First-principles data

With r2SCAN, we obtain for V_O–N complex near the a-SiO2/a-InGaZnO4 interface (in the amorphous InGaZnO4, 6.3 Å away from interface 2) (remark: one site in one model; an unsure charge correction; a lower structure may be missing; not checked against measurements) a dissociation energy for release of a free N atom, EF = E_CBM of a-InGaZnO4 of 2.82 eV. Calculations on the etch step (*O)3SiF + HF(g) + HF(g) → (*O)2SiF2 + *OH + HF(g) (HF breaking the Si-O back bond, with a second HF as the proton's relay) on α-quartz SiO2(10-10) with 7.6 vicinal silanols per nm² (supercell cross-section 1.31 nm²) with HSE06-D3(BJ)//r²SCAN+rVV10 with a ωB97M-V cluster correction (remark: not checked against measurements; the reference surface relaxed to a lower form) yield a coadsorption energy E_coads of both reactant molecules (negative = bound) of -1.23 eV, an overall reaction energy (isolated reactants to isolated products) of 0.15 eV and a reaction energy from separated reactants to adsorbed products of -0.10 eV. Calculations on a Hf atom (in C7H11HfN; bonded to N and 5 C, and to 3 O of the surface) of the adsorbed product of the step O-H* + O-Hf(C5H5)(NMe2)2* → (O)2Hf(C5H5)(NMe2)* + HNMe2 (earlier: HfCp(NMe2)3 binds at O-H and loses NMe2 as HNMe2) on hydroxylated monoclinic HfO2 (001) facet with 7.6 μ-OH groups per nm² (surface coverage 0.95 nm⁻²) with HSE06 ΔSCF on r²SCAN+rVV10 geometries (remark: its lab check passed, but had no case like this; the product may have lower forms; less sure for a transition metal in a compound) yield a ΔEB(Hf 4f7/2) relative to the substrate line of -0.06 eV. Calculations on the removal of one surface atom as SiBr4(g) on initially bare Si(111), with adatoms and rest atoms (2×2), after adsorbing 5.9 HBr per nm² (1.53 nm² cell) with RPBE//r²SCAN+rVV10 (remark: not checked against measurements; a rebuilt layer, which a real surface needn't reach; an upper bound) yield a removal energy of the most easily removed site found, with surface species providing any ligands of 1.40 eV.